[r²SCAN] MoPd9Cu2 (space group No. 123): reflectance (450 nm) = 66 %, reflectance (550 nm) = 65 %, reflectance (633 nm) = 68 %, reflectance (650 nm) = 68 %
[r2SCAN shifted to the HSE06 gap] Fr2NaRh3F12 (space group No. 166): onset of direct absorption at 1 per μm = 3.36 eV, calculated onset above band gap = 0.03 eV, onset of direct absorption at 10 per μm = 4.03 eV, direct absorption at 589 nm = 0.00 per μm, efficiency of an ideal solar cell 0.5 μm thick by direct absorption = 1.9 %